1. ScNbN2Br2, sheet: r²SCAN (remark: doubtful) conduction band minimum below the vacuum level 6.12 eV
2. 1T-hafnium(IV) sulfide [P-3m1], Cl on the S site, biaxial ε_∥ = -3% on (0001), doping level 1/18: DFT-LDA (remark: doubtful: it includes the strain energy of another functional's geometry) ΔE_sub -0.49 eV
3. alpha′-CoFe: r²SCAN (remark: doubtful) electronic density of states near the Fermi level (within about 0.4 eV) 0.385 states/eV per atom, spin polarization near the Fermi level -33.89 %
4. lonsdaleite-type elemental tin (0001), H-terminated 15.4 Å slab: RPBE vacuum work function 4.38 eV
5. HfVN2 [P-6m2], (11-20) surface, 7.4 Å film: GGA-PBEsol electronic density of states near the Fermi level (within about 0.2 eV) 0.675 states/eV per atom
6. B2 nickel monoaluminide (1 1 0), thickness t = 12.2 Å: MACE-MPA-0 (machine-learned potential) E_surf 1.57 J/m²
7. alpha-quartz silicon(IV) oxide (0001), thickness t = 5.5 Å: vdW-DF-cx conduction band minimum below the vacuum level 4.89 eV; vs lab value: SiO2 (phase not stated): electron affinity = 0.9 eV
8. CdZn2Te3 [P3m1], (11-20) surface, 4.3 Å film: PBE0@PBE IP 6.20 eV
9. WSSe [Imm2], sheet, 1 layer: revTPSS conduction band minimum below the vacuum level 3.70 eV
10. orthorhombic ZrSiN2F2 (0 1 0) [Fdd2], thickness t = 7.4 Å: GGA-PBEsol IP 5.94 eV
11. stranskiite (Zn2CuAs2O8), (0 0 1) face, thickness t = 6.3 Å: r²SCAN net magnetization 0.08 μ_B/atom
12. MoWO4, sheet: GGA-PBE conduction band minimum below the vacuum level 5.30 eV
13. orthorhombic ZrHfC2 [Pmmn], neutral C-site vacancy (next to 4 Hf and 2 Zr), supercell size: 32 atoms, reference: pure elements: PET-MAD-S 1.6 (machine-learned potential) defect formation enthalpy ΔH_f 1.23 eV
14. orthorhombic Hg3CdI2Br6 [Pmm2]: PBE+D3(BJ) atomic volume 35.2 Å^3/atom
15. AgZn2 [P63/mmc], Ga substituting for Zn (6-fold site), 12.5% Ga: DFT-LDA (remark: doubtful: the k-mesh, or the interpolation on it, may be too coarse) electronic density of states near the Fermi level (within about 0.4 eV) 0.188 states/eV per atom
16. cubic calcium boride (1 1 0) [Pm-3m], thickness t = 11.7 Å: DFT-LDA (remark: doubtful: it includes the strain energy of another functional's geometry) E_surf 3.22 J/m²
17. MnP-type PdSi [Pnma], (001) surface, 6.1 Å film: GGA-PBEsol electronic density of states near the Fermi level (within about 0.2 eV) 0.456 states/eV per atom
18. monoclinic Ta4ScLuY2O16 [C2]: HSE (remark: doubtful: it includes the strain energy of another functional's geometry) mixing energy relative to YScTa2O8 and YLuTa2O8 in the C2 structure 1.420 meV per atom
19. cubic Si3P4 [I-43d], neutral P-on-Si antisite, Si-rich case, periodic cell with 28 atoms: PBE+D3 (remark: doubtful: it includes the strain energy of another functional's geometry) defect formation enthalpy ΔH_f 0.63 eV
20. rock-salt InP [Fm-3m], Sn substituting for In, 1 in 16: r²SCAN (remark: doubtful) electronic density of states near the Fermi level (within about 0.4 eV) 0.425 states/eV per atom
21. rhombohedral AlIn4P5 [R3m]: r²SCAN CBM effective mass 0.10 m_0
22. tetragonal Sc4YN5 [I4/m]: GGA-PBE calculated E_LUMO − E_HOMO 0.063 eV
23. rhombohedral LaGaO3 [R-3c]: revPBE enthalpy of formation -2.64 eV/atom
24. 1T-titanium(IV) selenide, Zr on the Ti site, site fraction 1/9: rev-vdW-DF2 ΔE_sub -0.45 eV